Relaxed structures from a DFT study of interstitial C at the C core of the basal 90° Shockley partial in SiC (P63mc)

They can include metastable forms and reference structures, such as a clean host or a free molecule. Learned potentials proposed many of the starting structures, and made any amorphous part.

The defect in the dipole's cell (C449Si448), relaxed in r2SCAN:
897
Lattice="19.5304 -20.1947 -1.4829 17.7455 20.1947 1.5496 0 0 12.3107" pbc="T T T"
C 19.09 -17.972 -0.014
Si 20.885 -17.346 -0.006
C 20.975 -15.452 0.009
C 15.684 -15.426 -0.005
Si 17.457 -14.803 0.004
Si 22.767 -14.824 0.017
C 17.497 -12.91 0.02
C 22.81 -12.92 0.033
Si 15.734 -12.277 0.018
Si 21.038 -12.286 0.03
Si 26.384 -12.315 0.049
C 10.429 -10.409 0.024
C 15.737 -10.4 0.031
C 21.052 -10.392 0.042
Si 13.965 -9.78 0.03
Si 19.273 -9.762 0.04
C 8.652 -7.937 0.015
C 13.948 -7.904 0.043
Si 10.426 -7.344 0.038
Si 15.706 -7.265 0.049
C 31.811 -5.321 0.032
Si 6.943 -4.835 0.011
Si 28.181 -4.578 0.037
C 7.013 -2.94 0.005
C 33.731 -2.815 0.006
C 28.171 -2.603 0.003
Si 5.31 -2.245 -0.041
Si 31.963 -2.152 -0.014
C 26.398 -10.398 0.053
Si 24.619 -9.748 0.052
C 19.256 -7.867 0.053
C 24.618 -7.832 0.063
C 29.972 -7.83 0.052
Si 21.027 -7.232 0.06
Si 26.401 -7.179 0.065
C 10.422 -5.49 0.052
C 15.662 -5.388 0.064
C 20.977 -5.342 0.077
C 26.387 -5.258 0.078
Si 12.165 -4.825 0.056
Si 17.408 -4.734 0.072
Si 22.745 -4.694 0.088
C 12.13 -2.955 0.069
C 17.306 -2.844 0.089
C 22.632 -2.8 0.116
Si 10.388 -2.416 0.056
Si 15.514 -2.229 0.095
Si 20.806 -2.188 0.104
Si 26.229 -2.075 0.129
C 15.317 -0.346 0.099
C 20.591 -0.305 0.122
Si 7.298 0.259 0.052
Si 18.784 0.318 0.104
Si 13.48 0.235 0.157
Si 24.052 0.371 0.186
C 25.845 -0.22 0.296
C 29.617 -0.196 1.306
Si 31.405 0.385 1.433
Si 18.234 -17.334 1.526
C 18.322 -15.443 1.542
Si 14.828 -14.777 1.536
C 7.79 -5.468 1.546
C 4.419 -2.871 1.499
C 30.997 -2.762 1.537
Si 2.689 -2.214 1.491
Si 34.662 -2.188 1.54
Si 29.208 -2.052 1.503
C 2.867 -0.318 1.463
C 34.868 -0.294 1.503
Si 4.66 0.299 1.464
Si 36.666 0.331 1.523
C 4.896 2.187 1.482
C 31.58 2.274 1.505
Si 6.731 2.794 1.503
Si 33.353 2.881 1.523
Si 28.163 3.023 1.527
C 6.798 4.69 1.516
C 28.176 4.872 1.543
Si 8.614 5.281 1.55
Si 29.945 5.453 1.543
C 8.629 7.213 1.548
C 12.203 9.767 1.547
Si 10.428 10.431 1.542
C 15.799 12.304 1.535
C 21.104 12.291 1.547
Si 17.583 12.929 1.536
Si 12.241 12.969 1.53
C 17.642 14.823 1.521
C 22.915 14.782 1.538
Si 14.096 15.481 1.513
Si 19.432 15.452 1.522
C 19.548 17.35 1.499
Si 17.801 17.994 1.492
C 23.641 -15.465 1.558
Si 20.103 -14.812 1.55
C 14.854 -12.895 1.553
C 20.148 -12.914 1.565
C 25.481 -12.937 1.585
Si 13.09 -12.27 1.552
Si 18.38 -12.284 1.562
Si 23.706 -12.291 1.577
C 13.088 -10.405 1.565
C 18.389 -10.397 1.575
C 23.723 -10.388 1.587
Si 11.314 -9.8 1.564
Si 16.615 -9.768 1.573
Si 21.942 -9.754 1.585
Si 27.29 -9.75 1.595
C 11.306 -7.938 1.573
C 16.595 -7.881 1.586
C 21.931 -7.852 1.597
C 27.297 -7.821 1.601
Si 7.775 -7.332 1.552
Si 13.062 -7.296 1.583
Si 18.358 -7.246 1.593
Si 23.71 -7.21 1.604
Si 29.08 -7.174 1.59
C 13.031 -5.427 1.6
C 18.307 -5.361 1.61
C 23.671 -5.312 1.621
C 29.093 -5.239 1.578
Si 9.549 -4.862 1.584
Si 14.771 -4.76 1.605
Si 20.064 -4.716 1.619
Si 30.923 -4.663 1.568
Si 25.45 -4.646 1.627
C 9.562 -2.996 1.605
C 14.678 -2.886 1.622
C 19.951 -2.824 1.639
Si 7.865 -2.292 1.556
Si 12.894 -2.251 1.625
Si 18.143 -2.206 1.632
C 7.979 -0.409 1.551
C 12.63 -0.445 1.633
C 17.942 -0.321 1.644
Si 16.122 0.294 1.645
C 10.336 2.023 1.59
C 15.938 2.189 1.616
C 21.253 2.23 1.631
C 26.428 2.393 1.636
Si 12.229 2.66 1.601
Si 17.698 2.829 1.617
Si 22.988 2.879 1.637
C 12.196 4.61 1.578
C 17.612 4.72 1.597
C 22.921 4.765 1.606
Si 13.994 5.293 1.584
Si 19.376 5.363 1.599
Si 24.663 5.436 1.595
C 13.978 7.214 1.569
C 19.338 7.257 1.581
C 24.643 7.308 1.579
C 29.952 7.322 1.561
Si 12.196 7.849 1.56
Si 17.554 7.873 1.574
Si 22.869 7.9 1.581
Si 28.179 7.927 1.564
C 17.549 9.767 1.558
C 22.858 9.775 1.568
Si 15.774 10.4 1.551
Si 21.09 10.401 1.562
Si 26.399 10.391 1.571
Si 22.876 12.898 1.551
C 25.358 -2.746 1.664
Si 23.496 -2.157 1.66
C 23.228 -0.278 1.711
Si 9.848 0.133 1.664
Si 21.428 0.338 1.666
Si 26.624 0.547 1.877
Si 28.829 0.549 2.809
Si 5.293 -2.252 3.046
C 5.439 -0.352 3.02
C 32.23 -0.265 2.986
Si 2.027 0.322 3.012
Si 7.22 0.251 3.006
Si 34.026 0.347 3.037
C 2.214 2.213 3.019
C 29.004 2.396 3.045
Si 4.023 2.835 3.027
C 16.888 17.36 3.036
C 19.088 -17.972 3.068
Si 20.881 -17.343 3.078
C 20.973 -15.45 3.09
C 15.684 -15.426 3.072
Si 17.456 -14.802 3.082
Si 22.764 -14.821 3.099
C 17.496 -12.91 3.098
C 22.809 -12.917 3.113
Si 15.734 -12.277 3.095
Si 21.037 -12.285 3.108
Si 26.383 -12.31 3.13
C 10.429 -10.41 3.1
C 15.737 -10.399 3.108
C 21.052 -10.391 3.12
C 26.397 -10.395 3.132
Si 13.965 -9.779 3.107
Si 19.273 -9.761 3.117
Si 24.618 -9.746 3.13
C 8.651 -7.94 3.092
C 13.947 -7.903 3.118
C 19.256 -7.867 3.13
C 24.618 -7.831 3.141
C 29.972 -7.83 3.129
Si 10.422 -7.338 3.106
Si 15.704 -7.263 3.127
Si 21.027 -7.232 3.138
Si 26.401 -7.179 3.143
C 10.412 -5.483 3.118
C 15.658 -5.385 3.143
C 31.812 -5.321 3.11
Si 6.93 -4.839 3.074
Si 12.146 -4.805 3.136
Si 17.403 -4.731 3.149
Si 28.181 -4.578 3.114
C 6.985 -2.972 3.053
C 33.731 -2.815 3.084
C 28.172 -2.604 3.08
Si 31.963 -2.152 3.064
C 7.586 2.135 3.058
C 13.213 2.136 3.143
C 34.197 2.237 3.062
Si 9.475 2.683 3.128
Si 14.996 2.792 3.141
Si 30.762 2.944 3.051
C 9.499 4.618 3.108
C 14.922 4.69 3.126
C 20.276 4.738 3.141
C 25.544 4.837 3.135
C 30.808 4.817 3.077
Si 5.913 5.347 3.057
Si 11.303 5.27 3.11
Si 16.699 5.341 3.128
Si 22.03 5.384 3.141
Si 27.299 5.471 3.092
C 11.303 7.203 3.099
C 16.665 7.243 3.113
C 21.996 7.272 3.121
C 27.294 7.332 3.101
Si 9.526 7.857 3.088
Si 14.877 7.857 3.104
Si 20.218 7.884 3.117
Si 25.52 7.92 3.114
C 9.535 9.782 3.081
C 14.879 9.762 3.089
C 20.208 9.77 3.101
C 25.513 9.782 3.11
Si 13.102 10.407 3.084
Si 18.436 10.401 3.094
Si 23.74 10.396 3.105
C 13.125 12.322 3.071
C 18.457 12.298 3.078
C 23.745 12.274 3.093
Si 14.917 12.939 3.07
Si 20.232 12.919 3.082
C 14.973 14.837 3.055
C 20.285 14.809 3.067
Si 22.063 15.427 3.073
Si 16.774 15.462 3.056
C 20.978 -5.341 3.154
C 26.387 -5.258 3.156
Si 22.745 -4.694 3.165
C 12.084 -2.926 3.163
C 17.293 -2.841 3.167
C 22.632 -2.8 3.193
Si 10.322 -2.366 3.199
Si 15.493 -2.223 3.159
Si 20.807 -2.188 3.181
Si 26.23 -2.075 3.206
C 15.26 -0.343 3.182
C 20.592 -0.304 3.198
Si 13.376 0.233 3.152
Si 18.786 0.319 3.179
C 18.61 2.212 3.158
C 23.868 2.262 3.182
Si 20.359 2.851 3.164
Si 25.569 2.974 3.172
Si 24.053 0.371 3.263
C 25.846 -0.22 3.373
C 9.76 -0.566 3.501
C 8.23 -0.559 4.284
C 29.617 -0.196 4.384
Si 31.405 0.385 4.51
Si 18.231 -17.332 4.606
C 23.641 -15.461 4.64
C 18.32 -15.442 4.62
Si 14.828 -14.777 4.613
Si 20.1 -14.81 4.629
C 14.854 -12.895 4.631
C 20.147 -12.912 4.643
Si 13.089 -12.27 4.63
Si 18.379 -12.283 4.64
C 13.087 -10.404 4.642
Si 11.314 -9.8 4.639
C 11.304 -7.936 4.644
Si 7.769 -7.341 4.627
C 7.781 -5.486 4.618
Si 30.924 -4.663 4.646
C 4.413 -2.88 4.584
C 30.997 -2.762 4.615
Si 7.872 -2.386 4.57
Si 2.688 -2.214 4.576
Si 34.661 -2.188 4.621
Si 29.208 -2.052 4.581
C 2.86 -0.317 4.561
C 34.865 -0.294 4.586
Si 4.654 0.305 4.554
Si 36.663 0.332 4.61
C 4.89 2.197 4.57
C 31.58 2.274 4.583
Si 6.727 2.806 4.58
Si 33.352 2.881 4.601
Si 28.163 3.023 4.605
C 6.795 4.701 4.602
C 28.176 4.872 4.62
Si 8.612 5.29 4.636
Si 29.945 5.453 4.62
C 8.629 7.22 4.629
C 13.987 7.23 4.647
C 29.952 7.322 4.638
Si 12.2 7.853 4.635
Si 17.555 7.874 4.649
Si 28.179 7.926 4.641
C 12.204 9.77 4.624
C 17.549 9.767 4.634
C 22.858 9.773 4.644
Si 10.428 10.433 4.619
Si 15.773 10.4 4.626
Si 21.088 10.399 4.639
Si 26.399 10.39 4.647
C 15.798 12.304 4.612
C 21.1 12.286 4.624
Si 17.581 12.928 4.614
Si 22.871 12.893 4.629
Si 12.241 12.969 4.608
C 17.639 14.821 4.6
C 22.905 14.769 4.616
Si 19.428 15.45 4.603
Si 14.096 15.481 4.591
C 19.54 17.348 4.585
Si 17.795 17.993 4.575
C 17.975 19.889 4.553
C 25.48 -12.935 4.666
Si 23.706 -12.289 4.656
C 18.389 -10.396 4.653
C 23.723 -10.386 4.665
Si 16.615 -9.768 4.65
Si 21.941 -9.753 4.662
Si 27.291 -9.747 4.673
C 16.595 -7.881 4.663
C 21.932 -7.851 4.675
C 27.297 -7.82 4.679
Si 13.06 -7.296 4.655
Si 18.358 -7.245 4.67
Si 23.71 -7.21 4.682
Si 29.08 -7.174 4.667
C 13.027 -5.425 4.67
C 18.307 -5.36 4.685
C 23.672 -5.311 4.699
C 29.094 -5.239 4.656
Si 9.547 -4.905 4.666
Si 14.763 -4.755 4.679
Si 20.064 -4.715 4.695
Si 25.45 -4.646 4.705
C 9.554 -3.078 4.712
C 14.664 -2.865 4.699
C 19.95 -2.823 4.715
C 25.359 -2.746 4.741
Si 12.876 -2.263 4.704
Si 18.142 -2.203 4.703
Si 23.496 -2.156 4.737
C 17.939 -0.319 4.713
Si 16.119 0.3 4.7
Si 21.431 0.339 4.741
C 10.489 2.091 4.683
C 15.937 2.194 4.684
C 21.253 2.231 4.708
C 26.428 2.393 4.713
Si 12.295 2.754 4.674
Si 17.699 2.832 4.688
Si 22.988 2.879 4.714
C 12.229 4.66 4.656
C 17.612 4.723 4.672
C 22.922 4.765 4.683
Si 14.014 5.319 4.659
Si 19.377 5.364 4.674
Si 24.663 5.436 4.672
C 19.338 7.258 4.657
C 24.643 7.307 4.656
Si 22.869 7.9 4.657
C 12.563 -0.387 4.759
C 23.229 -0.278 4.787
Si 10.687 0.194 4.863
Si 26.624 0.547 4.955
Si 7.473 0.217 5.86
Si 28.829 0.549 5.886
C 5.594 -0.352 6.024
C 19.086 -17.969 6.146
Si 6.935 -4.847 6.146
C 7.004 -2.978 6.122
Si 5.325 -2.249 6.102
Si 31.962 -2.152 6.142
C 32.228 -0.265 6.065
Si 2.036 0.325 6.098
Si 34.023 0.347 6.117
C 7.665 2.117 6.079
C 2.216 2.216 6.103
C 34.194 2.238 6.14
C 29.004 2.396 6.123
Si 4.026 2.839 6.105
Si 30.762 2.944 6.129
Si 5.914 5.35 6.136
C 13.125 12.323 6.149
Si 14.918 12.939 6.148
C 14.973 14.837 6.134
C 20.283 14.806 6.146
Si 16.774 15.462 6.136
C 16.887 17.36 6.119
Si 20.88 -17.34 6.154
C 15.683 -15.425 6.15
C 20.971 -15.448 6.168
Si 17.455 -14.801 6.16
Si 22.763 -14.819 6.176
C 17.496 -12.909 6.175
C 22.808 -12.917 6.191
Si 15.734 -12.277 6.173
Si 21.036 -12.284 6.186
Si 26.386 -12.311 6.207
C 10.429 -10.41 6.176
C 15.737 -10.399 6.185
C 21.051 -10.391 6.198
C 26.398 -10.395 6.21
Si 13.965 -9.78 6.182
Si 19.273 -9.761 6.195
Si 24.619 -9.747 6.208
C 8.65 -7.941 6.171
C 13.947 -7.904 6.192
C 19.256 -7.866 6.207
C 24.618 -7.831 6.218
C 29.972 -7.828 6.207
Si 10.426 -7.353 6.186
Si 15.704 -7.263 6.201
Si 21.027 -7.232 6.215
Si 26.401 -7.178 6.221
C 10.421 -5.505 6.2
C 15.658 -5.381 6.215
C 20.978 -5.341 6.231
C 26.387 -5.258 6.234
C 31.811 -5.321 6.188
Si 12.154 -4.821 6.213
Si 17.406 -4.731 6.224
Si 22.745 -4.693 6.242
Si 28.181 -4.578 6.192
C 12.102 -2.94 6.243
C 17.298 -2.84 6.239
C 33.73 -2.815 6.163
C 28.171 -2.603 6.158
Si 15.505 -2.224 6.232
C 15.287 -0.339 6.244
Si 13.466 0.271 6.25
Si 18.789 0.321 6.249
C 13.253 2.165 6.22
C 18.61 2.214 6.232
Si 9.544 2.694 6.191
Si 15.026 2.813 6.219
Si 20.359 2.852 6.24
Si 25.569 2.974 6.25
C 9.521 4.627 6.183
C 14.936 4.706 6.204
C 20.276 4.739 6.218
C 25.544 4.836 6.212
C 30.808 4.817 6.155
Si 11.319 5.291 6.189
Si 16.709 5.349 6.206
Si 22.03 5.385 6.218
Si 27.299 5.47 6.17
C 11.307 7.215 6.178
C 16.671 7.249 6.192
C 21.996 7.272 6.199
C 27.294 7.331 6.178
Si 9.528 7.863 6.167
Si 14.883 7.866 6.182
Si 20.219 7.884 6.194
Si 25.52 7.919 6.191
C 9.535 9.786 6.159
C 14.88 9.767 6.168
C 20.207 9.769 6.179
C 25.512 9.781 6.187
Si 13.103 10.41 6.161
Si 18.436 10.401 6.172
Si 23.738 10.392 6.182
C 18.455 12.297 6.156
C 23.741 12.266 6.17
Si 20.231 12.917 6.159
Si 22.062 15.421 6.151
C 22.633 -2.8 6.27
Si 10.342 -2.402 6.26
Si 20.807 -2.188 6.256
Si 26.23 -2.075 6.284
C 20.593 -0.304 6.272
Si 24.053 0.371 6.341
C 23.868 2.262 6.26
C 9.929 -0.567 6.517
C 25.846 -0.22 6.451
C 8.348 -0.547 7.237
C 29.615 -0.196 7.462
Si 7.921 -2.37 7.612
Si 2.712 -2.212 7.649
C 2.93 -0.315 7.621
Si 4.762 0.302 7.588
Si 31.403 0.385 7.589
C 4.927 2.191 7.631
Si 6.769 2.784 7.62
C 17.98 19.89 7.639
Si 18.231 -17.331 7.683
C 23.646 -15.468 7.71
C 18.319 -15.441 7.698
Si 14.828 -14.777 7.691
Si 20.1 -14.809 7.706
C 14.855 -12.895 7.709
C 20.146 -12.912 7.721
C 25.483 -12.944 7.739
Si 13.09 -12.272 7.707
Si 18.379 -12.283 7.718
Si 23.708 -12.293 7.733
C 13.089 -10.407 7.719
C 18.389 -10.396 7.73
C 23.725 -10.389 7.743
Si 11.316 -9.806 7.717
Si 16.615 -9.768 7.727
Si 21.942 -9.755 7.74
C 11.309 -7.946 7.723
C 16.595 -7.88 7.739
Si 7.771 -7.34 7.706
Si 13.065 -7.304 7.732
Si 18.359 -7.246 7.747
Si 29.08 -7.173 7.746
C 7.787 -5.476 7.699
C 13.038 -5.434 7.745
C 29.093 -5.239 7.734
Si 9.559 -4.917 7.739
Si 30.923 -4.663 7.724
C 4.445 -2.866 7.657
C 30.996 -2.762 7.693
Si 34.66 -2.188 7.698
Si 29.207 -2.052 7.659
C 34.864 -0.294 7.664
Si 36.661 0.334 7.687
C 31.579 2.274 7.661
Si 33.351 2.881 7.679
Si 28.163 3.023 7.683
C 6.813 4.685 7.666
C 12.243 4.673 7.734
C 28.176 4.872 7.698
Si 8.625 5.289 7.708
Si 14.026 5.329 7.738
Si 29.945 5.452 7.698
C 8.632 7.22 7.705
C 13.992 7.237 7.724
C 19.34 7.259 7.736
C 24.643 7.307 7.734
C 29.952 7.322 7.716
Si 12.203 7.86 7.715
Si 17.558 7.877 7.729
Si 22.869 7.899 7.736
Si 28.179 7.926 7.718
C 12.205 9.774 7.702
C 17.55 9.769 7.714
C 22.857 9.773 7.724
Si 10.429 10.435 7.697
Si 15.774 10.403 7.706
Si 21.088 10.399 7.717
Si 26.398 10.388 7.725
C 15.798 12.306 7.691
C 21.1 12.286 7.702
Si 17.582 12.928 7.693
Si 22.872 12.891 7.705
Si 12.241 12.97 7.686
C 17.641 14.822 7.679
C 22.908 14.767 7.693
Si 14.096 15.481 7.669
Si 19.43 15.45 7.682
C 19.544 17.348 7.669
Si 17.798 17.994 7.658
Si 27.291 -9.747 7.751
C 21.932 -7.852 7.752
C 27.297 -7.82 7.757
Si 23.71 -7.21 7.759
C 18.308 -5.36 7.761
C 23.672 -5.311 7.776
Si 14.774 -4.76 7.756
Si 20.065 -4.716 7.772
Si 25.45 -4.646 7.783
C 9.583 -3.084 7.78
C 14.688 -2.87 7.773
C 19.953 -2.824 7.791
C 25.358 -2.746 7.819
Si 12.915 -2.269 7.774
Si 18.148 -2.205 7.779
Si 23.496 -2.156 7.814
C 12.672 -0.381 7.815
C 17.952 -0.32 7.785
Si 16.147 0.305 7.775
Si 21.429 0.339 7.818
C 10.536 2.084 7.752
C 15.95 2.199 7.763
C 21.251 2.231 7.786
C 26.428 2.393 7.791
Si 12.327 2.773 7.754
Si 17.709 2.836 7.768
Si 22.987 2.879 7.792
C 17.618 4.726 7.751
C 22.921 4.765 7.761
Si 19.38 5.366 7.753
Si 24.663 5.436 7.75
C 23.228 -0.278 7.865
Si 10.845 0.186 7.877
Si 26.623 0.547 8.034
Si 7.541 0.245 8.835
Si 28.828 0.55 8.965
C 5.674 -0.349 9.109
C 32.227 -0.265 9.142
C 7.697 2.116 9.149
C 19.09 -17.97 9.219
Si 20.886 -17.343 9.225
C 20.974 -15.45 9.242
C 15.683 -15.425 9.228
Si 17.456 -14.802 9.238
Si 22.766 -14.824 9.25
C 8.652 -7.94 9.249
Si 6.955 -4.828 9.229
C 7.057 -2.911 9.212
C 33.729 -2.815 9.24
C 28.171 -2.603 9.236
Si 5.35 -2.237 9.182
Si 31.962 -2.152 9.22
Si 2.058 0.325 9.155
Si 34.022 0.348 9.194
C 2.225 2.216 9.169
C 34.194 2.238 9.218
C 29.004 2.396 9.201
Si 4.038 2.832 9.169
Si 30.761 2.944 9.207
C 30.808 4.817 9.233
Si 5.921 5.335 9.206
Si 27.299 5.471 9.247
Si 9.529 7.864 9.244
C 9.536 9.786 9.237
C 14.881 9.769 9.247
Si 13.103 10.411 9.241
C 13.125 12.324 9.228
C 18.458 12.299 9.235
C 23.743 12.269 9.249
Si 14.918 12.939 9.227
Si 20.235 12.92 9.237
C 14.973 14.837 9.212
C 20.292 14.811 9.224
Si 22.073 15.43 9.225
Si 16.774 15.462 9.214
C 16.886 17.36 9.196
C 17.496 -12.909 9.254
C 22.81 -12.921 9.267
Si 15.734 -12.278 9.251
Si 21.037 -12.286 9.263
Si 26.385 -12.314 9.281
C 10.429 -10.409 9.256
C 15.737 -10.4 9.263
C 21.052 -10.392 9.275
C 26.398 -10.397 9.287
Si 13.966 -9.782 9.261
Si 19.273 -9.762 9.273
Si 24.619 -9.748 9.285
C 13.949 -7.906 9.272
C 19.256 -7.867 9.285
C 24.618 -7.832 9.296
C 29.972 -7.829 9.285
Si 10.431 -7.36 9.262
Si 15.706 -7.265 9.279
Si 21.027 -7.232 9.293
Si 26.401 -7.179 9.299
C 10.433 -5.513 9.272
C 15.663 -5.385 9.293
C 20.978 -5.342 9.309
C 26.387 -5.258 9.311
C 31.811 -5.321 9.266
Si 12.172 -4.837 9.288
Si 17.41 -4.733 9.303
Si 22.745 -4.694 9.32
Si 28.181 -4.578 9.27
C 12.145 -2.958 9.31
C 17.309 -2.843 9.317
C 22.633 -2.8 9.348
Si 10.4 -2.444 9.311
Si 15.523 -2.228 9.313
Si 20.807 -2.188 9.335
C 15.331 -0.342 9.317
Si 13.536 0.275 9.327
Si 18.789 0.32 9.331
C 13.268 2.167 9.301
C 18.61 2.213 9.314
C 23.867 2.262 9.338
Si 9.582 2.693 9.261
Si 15.037 2.817 9.302
Si 20.359 2.852 9.32
Si 25.568 2.974 9.327
C 9.532 4.625 9.255
C 14.941 4.709 9.283
C 20.276 4.739 9.298
C 25.544 4.837 9.29
Si 11.326 5.295 9.267
Si 16.713 5.352 9.286
Si 22.03 5.385 9.297
C 11.309 7.217 9.254
C 16.672 7.251 9.27
C 21.996 7.272 9.278
C 27.294 7.332 9.256
Si 14.885 7.869 9.262
Si 20.219 7.885 9.274
Si 25.52 7.919 9.27
C 20.208 9.771 9.259
C 25.512 9.781 9.266
Si 18.437 10.402 9.251
Si 23.739 10.393 9.261
Si 26.229 -2.075 9.362
C 10.18 -0.554 9.447
C 20.593 -0.305 9.351
Si 24.051 0.371 9.419
C 25.845 -0.22 9.529
C 8.821 -0.396 9.988
C 29.616 -0.196 10.54
C 4.444 -2.862 10.724
Si 2.709 -2.21 10.717
Si 29.207 -2.052 10.737
C 2.923 -0.315 10.68
C 34.868 -0.294 10.736
Si 4.749 0.304 10.66
Si 31.403 0.385 10.666
C 4.92 2.186 10.699
C 31.579 2.274 10.739
Si 6.758 2.759 10.703
C 6.812 4.67 10.737
Si 14.095 15.481 10.746
C 19.551 17.35 10.737
Si 17.803 17.995 10.729
C 17.994 19.891 10.704
Si 18.233 -17.333 10.758
C 23.646 -15.471 10.786
C 18.321 -15.442 10.774
Si 14.828 -14.777 10.769
Si 20.102 -14.812 10.783
C 14.854 -12.895 10.787
C 20.148 -12.914 10.798
C 25.483 -12.946 10.814
Si 13.09 -12.271 10.785
Si 18.38 -12.284 10.795
Si 23.708 -12.294 10.809
C 13.089 -10.405 10.798
C 18.389 -10.397 10.808
C 23.725 -10.39 10.82
Si 11.315 -9.802 10.798
Si 16.615 -9.768 10.805
Si 21.942 -9.755 10.818
Si 27.291 -9.75 10.828
C 11.307 -7.939 10.807
C 16.595 -7.881 10.818
C 21.932 -7.852 10.83
C 27.297 -7.821 10.834
Si 7.771 -7.337 10.785
Si 13.066 -7.305 10.814
Si 18.359 -7.247 10.826
Si 23.71 -7.21 10.837
Si 29.08 -7.174 10.823
C 7.788 -5.471 10.781
C 13.041 -5.437 10.828
C 18.308 -5.361 10.841
C 29.093 -5.239 10.811
Si 9.569 -4.93 10.81
Si 14.779 -4.765 10.837
Si 30.923 -4.663 10.801
C 9.603 -3.104 10.828
C 30.996 -2.762 10.77
Si 7.926 -2.47 10.796
Si 34.662 -2.188 10.773
Si 36.667 0.333 10.755
C 10.545 2.08 10.827
Si 12.329 2.776 10.839
Si 33.351 2.881 10.757
Si 28.163 3.023 10.76
C 12.243 4.673 10.812
C 17.615 4.724 10.831
C 22.921 4.764 10.84
C 28.176 4.872 10.776
Si 8.62 5.285 10.778
Si 14.024 5.327 10.818
Si 19.378 5.364 10.833
Si 24.663 5.436 10.828
Si 29.945 5.453 10.776
C 8.631 7.216 10.779
C 13.992 7.235 10.801
C 19.339 7.259 10.815
C 24.643 7.307 10.812
C 29.952 7.322 10.794
Si 12.202 7.855 10.795
Si 17.556 7.876 10.809
Si 22.869 7.899 10.814
Si 28.179 7.926 10.796
C 12.205 9.771 10.781
C 17.55 9.769 10.793
C 22.858 9.774 10.802
Si 10.429 10.433 10.775
Si 15.774 10.401 10.786
Si 21.091 10.402 10.795
Si 26.399 10.388 10.804
C 15.799 12.305 10.769
C 21.106 12.293 10.78
Si 17.583 12.929 10.77
Si 22.879 12.9 10.783
Si 12.241 12.97 10.764
C 17.644 14.823 10.755
C 22.924 14.787 10.77
Si 19.433 15.452 10.757
C 23.671 -5.312 10.854
Si 20.065 -4.716 10.851
Si 25.45 -4.646 10.861
C 14.703 -2.878 10.852
C 19.953 -2.824 10.87
C 25.358 -2.746 10.897
Si 12.938 -2.282 10.857
Si 18.149 -2.206 10.863
Si 23.495 -2.157 10.893
C 12.768 -0.397 10.875
C 17.953 -0.321 10.869
C 23.227 -0.278 10.943
Si 11.017 0.197 10.912
Si 16.145 0.299 10.871
Si 21.427 0.338 10.898
C 15.943 2.194 10.85
C 21.251 2.23 10.865
C 26.428 2.393 10.869
Si 17.703 2.833 10.851
Si 22.987 2.879 10.87
Si 26.623 0.547 11.111
C 8.671 -0.508 11.356
Si 28.828 0.55 12.043
C 9.977 -0.599 12.192
C 5.519 -0.352 12.216
C 32.23 -0.265 12.219
Si 2.047 0.322 12.225
C 2.223 2.213 12.244
Si 4.035 2.829 12.247
Si 34.025 0.347 12.269
C 7.62 2.127 12.258
C 34.196 2.238 12.294
C 29.004 2.396 12.278
Si 9.508 2.684 12.328
Si 30.762 2.944 12.284
C 9.508 4.618 12.321
C 30.808 4.817 12.311
Si 5.921 5.334 12.279
Si 11.309 5.275 12.345
Si 27.299 5.471 12.325
C 11.304 7.205 12.332
C 16.667 7.245 12.348
C 27.294 7.332 12.334
Si 9.527 7.857 12.32
Si 14.878 7.86 12.343
Si 25.52 7.92 12.348
C 9.535 9.782 12.314
C 14.879 9.763 12.327
C 20.209 9.771 12.336
C 25.512 9.783 12.344
Si 13.103 10.408 12.319
Si 18.438 10.402 12.329
Si 23.739 10.395 12.338
C 13.125 12.322 12.305
C 18.46 12.3 12.312
C 23.744 12.272 12.326
Si 14.918 12.939 12.304
Si 20.236 12.922 12.315
C 14.973 14.837 12.288
C 20.294 14.813 12.299
Si 22.074 15.433 12.302
Si 16.774 15.462 12.289
C 16.888 17.36 12.269
C 13.235 2.138 12.389
C 18.609 2.212 12.394
C 23.868 2.262 12.416
Si 15.01 2.798 12.388
Si 20.358 2.85 12.398
Si 25.568 2.974 12.405
C 14.928 4.695 12.362
C 20.276 4.738 12.376
C 25.544 4.837 12.368
Si 16.703 5.343 12.366
Si 22.03 5.384 12.375
C 21.996 7.272 12.356
Si 20.219 7.885 12.351
C 17.988 19.89 13.776
